Formula	Symmetry	Case	Method	Result
W$_2$ZnO$_4$ (tungsten zinc oxide)	Fd$\bar{3}$m	(111) in-plane biaxial strain of -1.5%	PET-MAD-S 1.6 (machine-learned potential)	strain energy -0.108 meV per atom; average in-plane stress (σ$_{xx}$ + σ$_{yy}$)/2 (tensile > 0) 0.067 GPa
Co$_2$SbAsS$_2$	P2$_1$	+1% strain applied along the [001] axis	DFT (LDA)	strain energy 1.447 meV per atom; uniaxial stress (tension positive) 3.118 GPa
VMnAl$_2$ intermetallic	F$\bar{4}$3m	-2% strain applied along the [110] axis	DFT-PBEsol	strain energy 2.744 meV per atom; uniaxial stress (tension positive) -3.423 GPa
Mg$_2$ZnAs$_2$ (magnesium zinc arsenide)	P3m1	(0001) in-plane biaxial strain of -0.75%	DFT (r2SCAN)	strain energy 1.130 meV per atom; average in-plane stress (σ$_{xx}$ + σ$_{yy}$)/2 (tensile > 0) -1.188 GPa
cinnabar-type HgSe	P3221	-1.5% biaxial strain in the (11-20) plane	DFT (LDA)	strain energy 2.709 meV per atom; average in-plane stress (σ$_{xx}$ + σ$_{yy}$)/2 (tensile > 0) -1.217 GPa
zinc sulphide (ZnS)	P6$_3$mc	under biaxial strain of +3% in the (0001) plane, other dimensions fixed	DFT-PBEsol	strain energy 19.10 meV per atom; average in-plane stress (σ$_{xx}$ + σ$_{yy}$)/2 (tensile > 0) 4.971 GPa
Au3InSnBi	R3	+5.4% shear strain between [11-20] and [1-100]	PET-OMAD-S (machine-learned potential)	strain energy 1.458 meV per atom; shear stress τ 0.317 GPa
In$_3$Ga$_2$P$_2$Sb$_3$	C2	(010) in-plane biaxial strain of +0.8%	DFT (r2SCAN)	strain energy 0.967 meV per atom; average in-plane stress (σ$_{xx}$ + σ$_{yy}$)/2 (tensile > 0) 0.669 GPa